According to PET-MAD-S 1.6 (machine-learned potential), B20 ruthenium monosilicide (-1% biaxial strain in the (111) plane) (remark: without LO-TO splitting) has a highest phonon wavenumber at q = 0 (without LO–TO splitting) of 413 cm^-1. At the r2SCAN+SOC level, Pt2AuHg3 (space group P4/mmm) (at 3 GPa) shows an electronic DOS in a window of about ±0.2 eV centered on the Fermi energy of 0.302 states/eV per atom. At the DFT-r2SCAN level, CuTaAl6 (space group P4/mmm) shows a crystallographic density D_x of 5.542 g cm⁻³, an average nearest-neighbour interatomic distance of 2.746 Å, a lattice constant a of 3.883 Å, a length of lattice vector c of 8.076 Å and an average of the 12 shortest interatomic distances from the Cu site of 2.752 Å. At the DFT-r2SCAN level, CdTe (space group P42/mnm) (remark: doubtful) shows a κ_ph(300 K) perpendicular to the c axis of 1.692 W m-1 K-1. In experiments on CdTe (F-43m), the thermal conductivity is 6.3 W/(m K). At the DFT-PBEsol level, 1:2 ordered perovskite barium calcium tantalate (+4.5% shear strain between [1-100] and [11-20]) shows a computed E_gap of 3.27 eV. At the DFT-r2SCAN level, SrMgTl2Cl6 (space group R-3) shows an E_form of -1.97 eV/atom. At the r2SCAN+D3(BJ) level, Ti4Cd3 (space group P6/mmm) (remark: doubtful) shows an E_form of 0.09 eV/atom. According to DFT-r2SCAN, Y2GeS (space group I-42d) has an E_form of -1.21 eV/atom. At the BLYP level, Pb2SnS3 (space group Immm) shows a mean atomic volume of 28.2 Å³/atom. According to DFT-PBEsol, Zn2Si2PAs3 (space group C2) (+2% biaxial strain in the (001) plane) has a computed E_gap of 0.92 eV. According to DFT-r2SCAN, W2MoB2 (space group P4/mbm) has a lattice constant a of 6.017 Å, a length of lattice vector c of 3.153 Å, a crystallographic density D_x of 14.12 g cm⁻³ and an average nearest-neighbour interatomic distance of 2.208 Å. At the DFT-r2SCAN level, Ga5AlN5As (space group P3m1) shows a computed E_gap of 0.00 eV.